Compound; Symmetry; Functional; Result
PtRbSi; P4/nmm; vdW-DF3-opt2; "calculated density 5.38 g/cm3; energy relative to competing phases 90 meV atom⁻¹; density of states at the Fermi energy 0.68 per eV per atom"
yttrium monotelluride; P-6m2; r2SCAN+rVV10; "maximum local magnetic moment 0.33 Bohr magnetons; volume magnetization μ0M 0.17 T; modulus of the electron spin polarization P(EF) 17 %; E(lowest non-FM order) − E(FM) 34 meV per magnetic atom"